First-principles data

## low-cristobalite SiO2(101) (single-silanol coverage: 4.9 nm⁻²), band of the O-H stretch of weakly hydrogen-bonded OH bonded to Si and Zn (one mode per cell) at the reacting site before the step Zn-O-H* + Hf(NMe2)4 → Zn-O-Hf(NMe2)3* + HNMe2 (earlier: ZnMe2 binds at O-H and loses Me as CH4, then H2O replaces the grafted group's Me with OH, releasing CH4), in-plane cell area of 1.6 nm²
r²SCAN+rVV10 results
remark: not checked against measurements
infrared band strength per cell for out-of-plane polarisation: 1.1 km/mol